Simulation summary

formula, system, theory, remark, result
reaction step Ta(NH)F(ad) → Ta(HF)N(ad) over ε-TaN(101̄1) with nitrogen termination, -, harmonic transition-state theory on RPBE//rev-vdW-DF2, "no saddle, and the path may rise further", decadic logarithm of the forward rate coefficient in s⁻¹ at 200 °C -19.7; decadic logarithm of the forward rate coefficient in s⁻¹ at 300 °C -13.8; decadic logarithm of the forward rate coefficient in s⁻¹ at 400 °C -9.6
aqueous [Si(C₆H₆O₇)(OH)₃]⁻ ion, "trigonal bipyramidal, singlet, ligand bound by 1 alcohol O and 1 carboxyl O, protonated at carboxyl O ×2; ligand, in any protonation state: citrate", B3LYP-D4/C-PCM with no outer waters, -, largest harmonic wavenumber 3825 cm^-1